First-principles data

According to DFT-r2SCAN, a Ga atom (bonded to 4 O; 2.70 Å from the defect) at interstitial H (charge -1; as a hydroxyl; nearest metals Zn at 2.3 Å, Zn at 2.5 Å, Ga at 2.6 Å, Zn at 2.6 Å and Ga at 2.7 Å) in amorphous InGaZnO4 (remark: such values missed their lab check; a learned potential made the glass; metals trap two of the electrons, and in HSE06 such forms are almost never as stable as charge +1) has a quadrupole coupling C_Q of ⁷¹Ga of 17.2 MHz and a field-gradient asymmetry η of 0.36.